Computed values

PBEsol run on ordered In0.5Ga0.5VO4 [#2] finished: volume = 10.4 Å³ per atom
r²SCAN run on LaLuAl2O6 [#164], at 10 GPa finished: volume = 11.8 Å³ per atom
r²SCAN run on Cu2GeTe3 [Imm2], -0.5% uniaxial strain along [001] finished: volume = 26.8 Å³ per atom
r²SCAN run on SrSiVSbO8 [P3] finished: volume = 13.1 Å³ per atom
PBEsol run on FeCo5Ga2 [#139] finished: volume = 11.1 Å³ per atom
EAM (force field) run on TiZr3Co4 [Pmmm] (remark: doubtful: it relaxed to a cell whose proportions differ from the given one's by over 8%) finished: volume = 15.6 Å³ per atom
MACE-MPA-0 (machine-learned potential) run on ordered In0.8Al0.2As0.1P0.1Sb0.8 [#21] finished: volume = 33.0 Å³ per atom
SevenNet-l3i5 (machine-learned potential) run on CdHg3Zn3Te7 [R3m], +2.4% biaxial strain in the (0001) plane finished: volume = 34.7 Å³ per atom